DFT results

monoclinic O20Sn9Ti (#12), (11-1)-oriented surface, outermost layer 5 O, subsurface 5 Sn, from the bulk band edges | HSE06 | E_vac − E_VBM 9.26 eV
monoclinic GeO4Pd (#12), native oxygen interstitial | r2SCAN+rVV10 with HSE06 band edges | number of unpaired electrons in the +2 charge state 0.00 | number of unpaired electrons in the +1 charge state 1 | number of unpaired electrons in the 0 charge state 0.00
orthorhombic TbZn3 (#62), (101)-oriented surface, outermost layer Zn, subsurface Tb | r2SCAN | E_surf 1.33 J/m^2
orthorhombic scandium orthovanadate (ScVO4) (#63), substitutional silicon on the vanadium site | r2SCAN with HSE06 band edges (remark: further charges may be stable) | number of unpaired electrons in the 0 charge state 1 | number of unpaired electrons in the -1 charge state 0.00
monoclinic monocalcium gallate, substitutional lanthanum on the calcium site, reduced coordinates (-0.0, 0.21, 0.13), position 4e | HSE06 | ε(0/+1) − Ev 4.83 eV | donor ionization energy (0/+1) 0.05 eV
monoclinic zirconium(IV) oxide, substitutional scandium on the zirconium site adjacent to substitutional nitrogen on the oxygen site | r2SCAN (remark: N_O–Sc_Zr(+4) may not be converged) | binding energy Eb ((N_O-Sc_Zr) (q = +4) formed from N_O (q = +5) + Sc_Zr (q = -1), positive means attraction) 1.33 eV
orthorhombic O8RhSr4Ta (#65), substitutional nitrogen on the oxygen site, 8o site at (0.25, 0, 0.25) | r2SCAN with HSE06 band edges | number of unpaired electrons in the +1 charge state 2 | number of unpaired electrons in the 0 charge state 1 | number of unpaired electrons in the -1 charge state 0.00
Pr5B2C5 (P4/ncc), (100) surface, ending in Pr over C and B | r2SCAN | isotropic surface stress f (tensile positive) 1.0 N/m
monoclinic Ga2InSb3 (#9), substitutional nickel on the gallium site, 4a site at (0.0, 0.42, -0.0) | r2SCAN+rVV10 with HSE06 band edges | acceptor ionization energy (-1/0) 0.11 eV | Ec − ε(-1/0) 0.53 eV
Bi2O2Te0.875Se0.125 (#139), disordered solid solution | HSE06 | theoretical band gap 0.48 eV
half-Heusler niobium iron antimonide, substitutional selenium on the antimony site, at the allowed chemical potentials that minimize its formation energy | r2SCAN with HSE06 band edges | E_f(q = +1, EF = E_VBM) 0.65 eV | E_f(q = 0, EF = E_VBM) 1.91 eV
CrTa2O6 (P21/c) | r2SCAN+U | net magnetic moment μ 0.00 μB per atom
orthorhombic scandium(III) molybdate, antisite molybdenum on the scandium sublattice | r2SCAN with HSE06 band edges (remark: further charges may be stable) | free-to-bound emission linewidth at 300 K (electron capture in charge state +2) 0.60 eV
orthorhombic Ge4La3Pd4 (#71), (114)-oriented surface, outermost layer Ge, subsurface Ge and LaPd | r2SCAN | isotropic surface stress f (tensile positive) 0.6 N/m
orthorhombic F3OW (#19), (101)-oriented surface, outermost layer F, subsurface a half layer of F, F, F and W, from the bulk band edges | r2SCAN+U | electron affinity (EA) 6.77 eV
monoclinic IrK2Na2O4 (#14), (001)-oriented surface, outermost layer a half layer of K, subsurface O, Na2O, KIrO, O, O, KIrO, Na2O, O and 2 K, from the bulk band edges | r2SCAN | E_vac − E_VBM 2.43 eV
hexagonal holmium trihydroxide (Ho(OH)3) (#176), (10-10)-oriented surface, outermost layer O, subsurface 2 H | r2SCAN | Δz of surface O (positive away from the slab center) -0.01 Å
dolomite (calcium magnesium dicarbonate), substitutional chlorine on the oxygen site, at the allowed chemical potentials that minimize its formation energy | r2SCAN with HSE06 band edges | E_f(q = +1, EF = E_VBM) -0.35 eV | E_f(q = 0, EF = E_VBM) 3.93 eV | E_f(q = -1, EF = E_VBM) 8.51 eV
θ-aluminum(III) oxide, chlorine–vacancy pair moving on the oxygen sublattice, +1 charge state | RPA+ on r2SCAN's orbitals (remark: At the highest saddle the closed shell isn't the lowest electronic state; this method missed its lab check) | Em along [0 1 0] 4.71 eV
Sr4As2O (I4/mmm), C on As's site | r2SCAN+rVV10 with HSE06 band edges | number of unpaired electrons in the +1 charge state 2 | number of unpaired electrons in the 0 charge state 1 | number of unpaired electrons in the -1 charge state 0.00
monoclinic OsSbSe (#14), substitutional phosphorus on the selenium site, at the allowed chemical potentials that minimize its formation energy | r2SCAN with HSE06 band edges (remark: further charges may be stable) | defect formation enthalpy with the Fermi energy at midgap 0.12 eV
thallium purple bronze Mo6O17Tl, (10-11)-oriented surface, outermost layer TlO2, subsurface Mo | r2SCAN | E_vac − EF 5.15 eV
wurtzite aluminium nitride (#186), nitrogen monovacancy | r2SCAN | ε(+2/+3) − Ev 0.17 eV | ε(+1/+2) − Ev 0.42 eV | ε(0/+1) − Ev 3.60 eV | acceptor ionization energy (-1/0) 4.28 eV | ε(-2/-1) − Ev 4.64 eV
V0.25Al1.75O3 (R-3c), random alloy | r2SCAN+U | cell volume per atom 8.7 Å³ per atom